r2SCAN and r2SCAN+rVV10 predicts that Sr3SbP in Pnma has a highest polar longitudinal frequency of 283 cm-1.
r2SCAN+U and HSE06 predicts that Sr2CoIrO6 in P-1 has a highest polar longitudinal frequency of 739 cm-1.
r2SCAN meta-GGA predicts that MgAl2SiN4 in I-42m has a highest polar longitudinal frequency of 964 cm-1.
r2SCAN meta-GGA gives InGa7As8 in F-43m a highest polar longitudinal frequency of 280 cm-1.
r2SCAN+rVV10 and HSE06 gives Cs2MnTe2 in Ibam a highest polar longitudinal frequency of 199 cm-1.
r2SCAN and r2SCAN+rVV10 predicts that Ba2SrCaSb2O in Immm has a highest polar longitudinal frequency of 345 cm-1.
r2SCAN meta-GGA gives NiAs-type MgSe in P63/mmc a highest polar longitudinal frequency of 321 cm-1.
r2SCAN and r2SCAN+rVV10 predicts that Sr2CaBiN in P4/mmm has a highest polar longitudinal frequency of 370 cm-1.
r2SCAN and r2SCAN+rVV10 predicts that TlAgI2 in I4/mcm has a highest polar longitudinal frequency of 122 cm-1.
r2SCAN meta-GGA gives CaWO4 in I4_1/amd a highest polar longitudinal frequency of 936 cm-1.
r2SCAN meta-GGA predicts that MgZnCo4S8 in F-43m has a highest polar longitudinal frequency of 431 cm-1.
r2SCAN meta-GGA predicts that monoclinic InVO4 in C2/m has a highest polar longitudinal frequency of 1054 cm-1.
r2SCAN and r2SCAN+rVV10 gives Ga7AlSb8 in F-43m a highest polar longitudinal frequency of 324 cm-1.
r2SCAN+U and HSE06 gives Co2In2O7 in I4_1/amd a highest polar longitudinal frequency of 724 cm-1.
r2SCAN meta-GGA gives Al2MoO6 in P4_2/mnm a highest polar longitudinal frequency of 851 cm-1.
r2SCAN and r2SCAN+rVV10 predicts that Mg2TeS in R3m has a highest polar longitudinal frequency of 394 cm-1.
r2SCAN and HSE06 gives Lu2Cu2O5 in Pna2_1 a highest polar longitudinal frequency of 648 cm-1.
r2SCAN and r2SCAN+rVV10 predicts that RbAuBr4 in P2_1/c has a highest polar longitudinal frequency of 251 cm-1.
r2SCAN and r2SCAN+rVV10 predicts that V2O5 in Cmcm has a highest polar longitudinal frequency of 1123 cm-1.
r2SCAN and r2SCAN+rVV10 gives C3H4KN7O in P2_1 a highest polar longitudinal frequency of 3509 cm-1.
r2SCAN+rVV10 and PBEsol+U gives MnSnS4 in P2/m a highest polar longitudinal frequency of 361 cm-1.
r2SCAN and r2SCAN+rVV10 gives InSb3Se6 in P21/m a highest polar longitudinal frequency of 229 cm-1.
r2SCAN+U and HSE06 gives Fe2C2N3H3F5 in C2/c a highest polar longitudinal frequency of 3442 cm-1.
r2SCAN and r2SCAN+rVV10 predicts that CdAlSbSe in R3m has a highest polar longitudinal frequency of 366 cm-1.
r2SCAN+U and HSE06 predicts that Ce2CdO2Se2 in P4_2/nmc has a highest polar longitudinal frequency of 538 cm-1.
r2SCAN and r2SCAN+rVV10 predicts that BaAg2SiTe3Se in Cm has a highest polar longitudinal frequency of 411 cm-1.
r2SCAN meta-GGA predicts that La2O2(O2) in C2/m has a highest polar longitudinal frequency of 531 cm-1.
r2SCAN meta-GGA gives ZnBe2Te3 in Cc a highest polar longitudinal frequency of 475 cm-1.
r2SCAN+U and HSE06 gives CuAl2CrTi2S8 in Cm a highest polar longitudinal frequency of 456 cm-1.
r2SCAN meta-GGA predicts that LaY7O12 in I2_12_12_1 has a highest polar longitudinal frequency of 612 cm-1.
r2SCAN and r2SCAN+rVV10 gives Rb2S3 in Cmc21 a highest polar longitudinal frequency of 466 cm-1.
r2SCAN and r2SCAN+rVV10 gives C7H3N2NaO6 in P3_121 a highest polar longitudinal frequency of 3246 cm-1.